Calculated properties

gas-phase reaction SiF3(NEt2) → SiF3(NHEt) + C2H4 | CCSD(T)//PBE0-D3(BJ) (remark: not checked against measurements) | enthalpy of reaction at 298 K 70.1 kJ mol⁻¹
gas-phase reaction CH3CH2CHCH2 → CH3CHCHCH2 + H | optB88-vdW//PBE0-D3(BJ) (remark: not checked against measurements) | enthalpy of reaction at 298 K 335.8 kJ mol⁻¹